First-principles data

formula	space group	case	method	result
TiAlN2	I41/amd	interstitial sulfur diffusion, at rest S takes a site of N and pushes that atom out, at the highest saddle for diffusion in three dimensions, S next to 2 N and 1 Al and 1 Ti, host Al displaced off the lattice sites	DFT-r2SCAN	lower local-mode energy ħω_⊥ of sulfur transverse to the path (frozen host) 46 meV; vibrational quantum of S for the higher of two modes orthogonal to the reaction coordinate (rigid host) 90 meV
vanadium disilicide	P6222	interstitial sulfur diffusion, on the way S takes a site of Si and pushes that atom out, at the highest saddle for diffusion within the (001) plane, S next to 2 V and 6 Si	DFT-r2SCAN	lower local-mode energy ħω_⊥ of sulfur transverse to the path (frozen host) 43 meV; vibrational quantum of S for the higher of two modes orthogonal to the reaction coordinate (rigid host) 63 meV
Ni2Si	Pnma	S trapped at a vacancy of Ni, the lowest of the inequivalent Ni sites, S next to 8 Ni, one Si atom moved from its own site to a site of Ni	DFT-r2SCAN	ħω_min of the three S normal modes (frozen host) 33 meV; S LVM energy (middle of 3 modes, fixed host) 33 meV; highest of the three localised-mode energies of sulfur (frozen host) 45 meV
Mo2C	Pbcn	interstitial S, another low site, S takes a site of C and pushes that atom out, S next to 6 Mo and 1 C, host C displaced off the lattice sites, 0.47 Å from the nearest ideal C site	DFT-r2SCAN	ħω_min of the three S normal modes (frozen host) 37 meV; S LVM energy (middle of 3 modes, fixed host) 54 meV; highest of the three localised-mode energies of sulfur (frozen host) 57 meV